Task: estimate the CCSD(T)//ωB97X-D3(BJ) result for gaseous CrF4 (name: chromium tetrafluoride) (remark: not checked against measurements; a large triples correction).
Answer: vertical ionization energy 12.09 eV, IE_ad 11.85 eV, vertical electron affinity (VEA) 2.25 eV, adiabatic electron affinity EA_ad 3.43 eV and first VDE of the corresponding monoanion 4.63 eV